DFT results

methylated amorphous SiO2 (a model of SiOCH), with 2.8 Si-CH3 and 1.4 OH per nm², benzoic acid adsorbed, 1.45 nm² cell / optB88-vdW//r2SCAN+rVV10 (remark: not checked against measurements; one patch of a glass that a learned potential made; the slab may have a lower form) / energy change on adsorption of the intact molecule (negative if bound): -1.05 eV
bare W(110), Mo(CO)6 adsorbed on a full inhibitor layer of CF3COOH (bound by CF3COOH → C2OF3* + O* + ½ H2; 3.4 per nm²), 1.48 nm² cell / optB88-vdW//r2SCAN+rVV10 (remark: not checked against measurements) / energy change on adsorption of the intact molecule (negative if bound): -0.08 eV
bare Ru(0001), (cyclopentadienyl)tris(dimethylamido)hafnium adsorbed on a full inhibitor layer of methanethiol (bound by MeSH → CH3S* + ½ H2; 6.3 per nm²), 1.57 nm² cell / optB88-vdW//r2SCAN+rVV10 (remark: not checked against measurements) / energy change on adsorption of the intact molecule (negative if bound): -0.83 eV
clean Cu(111) surface, HfCl4 adsorbed on a full inhibitor layer of trichloro(propyl)silane (bound by Si(nPr)Cl3 → SiC3H7Cl2* + Cl*; 2.0 per nm²), lateral cell area: 1.48 nm² / rev-vdW-DF2//r2SCAN+rVV10 (remark: not checked against measurements; the adsorbed precursor has a lower state, perhaps behind a barrier) / energy change on adsorption of the intact molecule (negative if bound): -0.40 eV
a-Si₃N₄ slab terminated by NH₂ (4.3 nm⁻²) and NH (4.3 nm⁻²), tetrakis(dimethylamido)hafnium adsorbed on a full inhibitor layer of acetic acid (bound by AcOH + NH2* → C2H3O2* + NH3; 4.3 per nm²), lateral cell area: 1.16 nm² / HSE06-D3(BJ)//r2SCAN+rVV10 (remark: not checked against measurements; one patch of a glass that a learned potential made; the slab has a lower form) / energy change on adsorption of the intact molecule (negative if bound): -0.83 eV
a-HfO₂ with an OH site density of 6.7 sites/nm², (cyclopentadienyl)tris(dimethylamido)hafnium adsorbed on a full inhibitor layer of benzenethiol (bound by PhSH + OH* → C6H5S* + H2O; 4.2 per nm²), lateral cell area: 1.19 nm² / HSE06-D3(BJ)//r2SCAN+rVV10 (remark: not checked against measurements; one patch of a glass that a learned potential made) / energy change on adsorption of the intact molecule (negative if bound): -0.89 eV
clean C54-TiSi₂(001) surface, tricarbonyl(trimethylenemethane)ruthenium adsorbed on a full inhibitor layer of acetylacetone (enol) (bound by Hacac → C5H7O2* + H*; 2.6 per nm²), lateral cell area: 1.57 nm² / r2SCAN+rVV10 (remark: not checked against measurements; the slab has a lower form) / energy change on adsorption of the intact molecule (negative if bound): -0.49 eV
clean Mo(110) surface, MoCl5 adsorbed on a full inhibitor layer of acetic acid (bound by AcOH → C2H3O* + O* + ½ H2; 3.9 per nm²), less one molecule per cell,, lateral cell area: 1.54 nm² / optB88-vdW//r2SCAN+rVV10 (remark: not checked against measurements) / energy change on adsorption of the intact molecule (negative if bound): -3.27 eV
bare TiN(100), Mo(C6H6)2 adsorbed on a full inhibitor layer of bis(dimethylamino)dimethylsilane (bound by SiMe2(NMe2)2 → SiC4H12N* + C2H6N*; 1.1 per nm²), 1.78 nm² cell / optB88-vdW//r2SCAN+rVV10 (remark: not checked against measurements; a structure isn't fully relaxed; its electronic state is in doubt) / energy change on adsorption of the intact molecule (negative if bound): -0.84 eV
hydroxylated monoclinic ZrO2(-111), with 4.5 bridging OH per nm², Mo(C6H6)2 adsorbed, 1.33 nm² cell / ωB97M-V//r2SCAN+rVV10 (remark: not checked against measurements; a structure isn't fully relaxed) / energy change on adsorption of the intact molecule (negative if bound): -0.99 eV
clean Pt(111) surface, HfI4 adsorbed, lateral cell area: 1.07 nm² / r2SCAN+rVV10 (remark: its electronic state is in doubt) / energy change on adsorption of the intact molecule (negative if bound): -4.39 eV
OH-terminated a-WO₃ (4.1 OH/nm²) as a model for tungsten native oxide, tricarbonyl(2,3-dimethylbutadiene)ruthenium adsorbed, lateral cell area: 1.46 nm² / rev-vdW-DF2//r2SCAN+rVV10 (remark: not checked against measurements; one patch of a glass that a learned potential made) / energy change on adsorption of the intact molecule (negative if bound): -0.70 eV
amorphous Al2O3 with 7.2 OH per nm², bis(tert-butylimido)bis(dimethylamido)molybdenum adsorbed on a full inhibitor layer of aniline (bound by aniline + OH* → C6H6N* + H2O; 4.5 per nm²), less one molecule per cell,, 1.11 nm² cell / rev-vdW-DF2//r2SCAN+rVV10 (remark: not checked against measurements; crowded by its periodic images; one patch of a glass that a learned potential made; the slab has a lower form) / energy change on adsorption of the intact molecule (negative if bound): -0.74 eV
Si(100)-2×1:H, with a single H on every dimer atom, SiH3(NSi2H6) adsorbed, lateral cell area: 1.18 nm² / r2SCAN+rVV10 (remark: not checked against measurements) / energy change on adsorption of the intact molecule (negative if bound): -0.42 eV